{"formula": "Ag2OF3", "sg": "#2", "xc": "r²SCAN+rVV10", "energy above the hull (EAH) [meV per atom]": 43, "cohesive energy [eV atom⁻¹]": 3.01, "density [g/cm³]": 5.82}